Simulation summary

[DD-RSH-CAM with spin-orbit coupling] MgPdTeO6 in P42nm: theoretical E_g = 3.01 eV
[DD-r2SCANH with spin-orbit coupling] KGaTe2 in I4/mcm, No. 140: theoretical E_g = 1.49 eV
[r2SCAN] alumotantite (aluminum orthotantalate): theoretical E_g = 3.88 eV
[r2SCAN] NaSrPaZrO6 in Pc, No. 7: theoretical E_g = 3.91 eV